GGA-PBE run on B2 CoFe (space group Pm-3m, #221), (110) slab, 10.1 Å film finished: computed band gap = 0.0 eV; vs experimental value: bulk CoFe (phase not stated): band gap 0 eV (metallic, no gap)